compound  system  theory  remark  result
free-standing (111) slab of monoclinic (P21/c) ZrO$_2$ with 6 cation layers  bare, 1 Ge replacing Zr per 49 Å² cell, dopants in the middle layers of the film  r2SCAN+rVV10  not checked against measurements; the k-mesh can miss a band edge  ionisation potential referenced to the higher of the two faces' vacuum levels 7.10 eV; ionization potential (IP) at the face with the lower vacuum level 6.90 eV; EA (higher-vacuum-level surface) 3.18 eV; E$_{EA}$ on the low-vacuum-level side of the slab 2.97 eV; computed band gap E$_g$ (counting any surface states) 3.92 eV
free-standing (100) slab of polar orthorhombic (Pca21) ZrO$_2$ with 6 cation layers  polar axis c, 1×2 cell, bare, 2 Dy for Zr and 1 O vacancy per 51 Å² cell, dopants in the middle layers  one-shot HSE06 on r2SCAN+rVV10 orbitals and geometries  not checked against measurements; the doped film is only metastable; the k-mesh can miss a band edge; 4f levels left out  ionisation potential referenced to the higher of the two faces' vacuum levels 8.35 eV; ionization potential (IP) at the face with the lower vacuum level 8.03 eV; EA (higher-vacuum-level surface) 3.42 eV; E$_{EA}$ on the low-vacuum-level side of the slab 3.11 eV; computed band gap E$_g$ (counting any surface states) 4.92 eV
free-standing (111) slab of monoclinic (P21/c) ZrO$_2$ with 6 cation layers  bare slab, 2 Y_Zr + 1 V_O per 49 Å² cell, Y in the middle layers  one-shot HSE06 on r2SCAN+rVV10 orbitals and geometries  not checked against measurements; the k-mesh can miss a band edge  ionisation potential referenced to the higher of the two faces' vacuum levels 7.85 eV; ionization potential (IP) at the face with the lower vacuum level 7.61 eV; EA (higher-vacuum-level surface) 2.72 eV; E$_{EA}$ on the low-vacuum-level side of the slab 2.47 eV; computed band gap E$_g$ (counting any surface states) 5.14 eV
free-standing ZrO$_2$ slab (parent phase: antipolar orthorhombic Pbca, orientation: (001), cation layers: 6)  10.1 × 5.3 × 5.1 Å indexing cell, bare, 1 Zr replaced by Ti per 53 Å² cell, dopants in the middle layers  r2SCAN+rVV10  not checked against measurements; the k-mesh can miss a band edge  ionisation potential referenced to the higher of the two faces' vacuum levels 6.98 eV; ionization potential (IP) at the face with the lower vacuum level 6.95 eV; EA (higher-vacuum-level surface) 3.83 eV; E$_{EA}$ on the low-vacuum-level side of the slab 3.80 eV; computed band gap E$_g$ (counting any surface states) 3.15 eV
a free-standing (111) film of 5 cation layers cut from cubic (fluorite, Fm-3m) CeO2  at -2% biaxial strain, bare  r2SCAN+rVV10  the same calculation in HSE06 missed its lab check; the k-mesh can miss a band edge  depth of the bulk valence band maximum below the average of the two surface vacuum levels 6.86 eV
a free-standing (001) film of 6 cation layers cut from tetragonal (P42/nmc) Hf0.5Zr0.5O2  indexed on a 3.6 × 3.6 × 5.2 Å cell, Hf and Zr in alternate planes, at +1.5% biaxial strain, bare  one-shot HSE06 on r2SCAN+rVV10 orbitals and geometries  not checked against measurements; it may have no barrier to the lower form; only metastable; the k-mesh can miss a band edge  ionization energy averaged over both surfaces 8.27 eV; electron affinity χ (two-surface average) 2.73 eV; computed band gap E$_g$ (counting any surface states) 5.55 eV
free-standing (100) slab of polar orthorhombic (Pca21) ZrO$_2$ with 6 cation layers  magnesium substituted for zirconium in the outermost cation layer, 1 Mg and 1 oxygen vacancy per 51 Å² (1×2) cell, bare surfaces, polar axis along c  r2SCAN+rVV10  not checked against measurements; the doped film is only metastable; the k-mesh can miss a band edge  ionization energy (IE) on the side nearer the dopant atoms 7.53 eV; ionization potential on the side away from the dopants 7.53 eV; χ (dopant-side surface) 3.57 eV; depth of the conduction band minimum below the vacuum level of the far face 3.57 eV; computed band gap E$_g$ (counting any surface states) 3.96 eV
a free-standing (101) film of 6 cation layers cut from tetragonal (P42/nmc) Hf0.5Zr0.5O2  indexed on a 3.6 × 3.6 × 5.2 Å cell, Hf and Zr in alternate planes, bare, doped with 1 Zn for Hf and 1 O vacancy per 45 Å² cell, dopants in the middle layers  one-shot HSE06 on r2SCAN+rVV10 orbitals and geometries  not checked against measurements; the doped film is only metastable; the k-mesh can miss a band edge  ionisation potential referenced to the higher of the two faces' vacuum levels 7.90 eV; ionization potential (IP) at the face with the lower vacuum level 7.65 eV; EA (higher-vacuum-level surface) 2.33 eV; E$_{EA}$ on the low-vacuum-level side of the slab 2.08 eV; computed band gap E$_g$ (counting any surface states) 5.57 eV
free-standing (001) slab of monoclinic (P21/c) Hf$_{0.5}$Zr$_{0.5}$O$_2$ with 6 cation layers  Hf and Zr in alternate planes, 2×1 cell, bare, doped with 2 Gd for Hf and 1 O vacancy per 53 Å² cell, dopants in the second cation layer at the face with the lower vacuum level before doping  one-shot HSE06 on r2SCAN+rVV10 orbitals and geometries  not checked against measurements; includes a lasting rearrangement of the host; the k-mesh can miss a band edge; 4f levels left out  ionization potential, face with the higher vacuum level before doping 8.88 eV; vacuum level minus VBM at the face whose vacuum level was lower before doping 7.82 eV; E$_A$ at the face with the higher vacuum level prior to doping 3.86 eV; electron affinity at the face with the lower vacuum level before doping 2.80 eV; computed band gap E$_g$ (counting any surface states) 5.02 eV
free-standing (010) slab of polar orthorhombic (Pca21) HfO$_2$ with 6 cation layers  polar axis c, 2×1 cell, bare, 2 La for Hf and 1 O vacancy per 53 Å² cell, dopants in the middle layers  one-shot HSE06 on r2SCAN+rVV10 orbitals and geometries  not checked against measurements; includes the doped film's leaving its phase; the k-mesh can miss a band edge  ionization potential, face with the higher vacuum level before doping 7.24 eV; vacuum level minus VBM at the face whose vacuum level was lower before doping 8.94 eV; E$_A$ at the face with the higher vacuum level prior to doping 3.22 eV; electron affinity at the face with the lower vacuum level before doping 4.92 eV; computed band gap E$_g$ (counting any surface states) 4.02 eV
freestanding GaN thin film with (0001) orientation and 7 cation layers derived from the wurtzite structure (P63mc)  2×2 lateral cell, 3 adsorbed OH⁻ on the positive polar face and 3 H⁺ on the negative one, 1 In on Ga sites per 35 Å² in the first cation layer of the positive face  one-shot HSE06 on r2SCAN+rVV10 orbitals and geometries  not checked against measurements; sensitive to the arrangement of H; the k-mesh can miss a band edge  ionization potential E$_{vac}$ − E$_{VBM}$ at the positively polarized surface 5.56 eV; ionization energy of the negative polar surface 4.48 eV; χ (P⁺ surface) 2.71 eV; E$_{vac}$ − E$_{CBM}$ at the negative polar face 1.64 eV; computed band gap E$_g$ (counting any surface states) 2.84 eV
a free-standing (-111) film of 6 cation layers cut from monoclinic (P21/c) Hf0.5Zr0.5O2  Hf and Zr in alternate planes, with 2 H2O taken up on each face, doped with 2 Y for Hf and 1 O vacancy per 44 Å² cell, dopants in the middle layers  one-shot HSE06 on r2SCAN+rVV10 orbitals and geometries  not checked against measurements; sensitive to the arrangement of H; the k-mesh can miss a band edge  ionization potential, face with the higher vacuum level before doping 7.17 eV; vacuum level minus VBM at the face whose vacuum level was lower before doping 7.36 eV; E$_A$ at the face with the higher vacuum level prior to doping 1.93 eV; electron affinity at the face with the lower vacuum level before doping 2.12 eV; computed band gap E$_g$ (counting any surface states) 5.23 eV
a free-standing (100) film of 6 cation layers cut from polar orthorhombic (Pca21) HfO2  polar axis c, 1×2 cell, bare, doped with 2 Lu for Hf and 1 O vacancy per 51 Å² cell, dopants in the second cation layer  one-shot HSE06 on r2SCAN+rVV10 orbitals and geometries  not checked against measurements; the k-mesh can miss a band edge; 4f levels left out  ionization energy (IE) on the side nearer the dopant atoms 8.03 eV; ionization potential on the side away from the dopants 8.45 eV; χ (dopant-side surface) 2.85 eV; depth of the conduction band minimum below the vacuum level of the far face 3.27 eV; computed band gap E$_g$ (counting any surface states) 5.18 eV
substrate-free SnO$_2$ film (tetragonal rutile, P42/mnm) with (110) orientation and 6 layers of cations  2×1 cell, bare, 2 Al and 1 V_O per 43 Å² cell with Al substituted for Sn, dopants in the middle layers  one-shot HSE06 on r2SCAN+rVV10 orbitals and geometries  not checked against measurements; the k-mesh can miss a band edge  ionisation potential referenced to the higher of the two faces' vacuum levels 8.63 eV; ionization potential (IP) at the face with the lower vacuum level 8.55 eV; EA (higher-vacuum-level surface) 6.25 eV; E$_{EA}$ on the low-vacuum-level side of the slab 6.17 eV; computed band gap E$_g$ (counting any surface states) 2.38 eV
free-standing HfO$_2$ slab (parent phase: antipolar orthorhombic Pbca, orientation: (210), cation layers: 8)  indexed with a = 10.0 Å, b = 5.2 Å, c = 5.0 Å, coverage of 6 H$_2$O per 73 Å² on each surface  one-shot HSE06 on r2SCAN+rVV10 orbitals and geometries  not checked against measurements; sensitive to the arrangement of H; the k-mesh can miss a band edge  ionization energy averaged over both surfaces 7.12 eV; electron affinity χ (two-surface average) 0.87 eV; computed band gap E$_g$ (counting any surface states) 6.25 eV
substrate-free SnO$_2$ film (tetragonal rutile, P42/mnm) with (110) orientation and 6 layers of cations  adsorbate-free (2 × 1) surface unit cell  r2SCAN+rVV10  not checked against measurements; the k-mesh can miss a band edge  ionization energy averaged over both surfaces 7.77 eV; electron affinity χ (two-surface average) 6.42 eV; computed band gap E$_g$ (counting any surface states) 1.35 eV
free-standing rock-salt (Fm-3m) ZnO(110) slab with 10 cation layers  2×2 in-plane cell, uptake of 5 H$_2$O per face per 51 Å²  r2SCAN+rVV10  not checked against measurements; some molecules are loosely bound and turn easily; sensitive to the arrangement of H; the k-mesh can miss a band edge  ionization energy averaged over both surfaces 5.34 eV; electron affinity χ (two-surface average) 3.37 eV; computed band gap E$_g$ (counting any surface states) 1.98 eV
freestanding (101)-oriented tetragonal Hf$_{0.5}$Zr$_{0.5}$O$_2$ (P42/nmc) thin film with a thickness of 6 cation layers  hkl in the 3.6 × 3.6 × 5.2 Å setting, alternating-plane Hf/Zr ordering, unpassivated, 2 Dy-substituted Hf sites and 1 O vacancy per 45 Å² cell, dopants in the second cation layer  r2SCAN+rVV10  not checked against measurements; the k-mesh can miss a band edge; 4f levels left out  ionization energy (IE) on the side nearer the dopant atoms 6.03 eV; ionization potential on the side away from the dopants 7.14 eV; χ (dopant-side surface) 1.99 eV; depth of the conduction band minimum below the vacuum level of the far face 3.10 eV; computed band gap E$_g$ (counting any surface states) 4.04 eV